First-principles data

| crystal | symmetry | system | theory | result | lab value |
|---|---|---|---|---|---|
| carobbiite (potassium fluoride) | - | - | revPBE | highest phonon at Γ with LO-TO splitting 284 cm⁻¹; LO phonon at Γ 284 cm⁻¹ | zone-centre LO phonon = 326 cm⁻¹ (cubic) |
| zinc aluminate spinel | Fd-3m | geometry: r2SCAN | DD-RSH-CAM with spin-orbit coupling | calculated band gap 7.92 eV | - |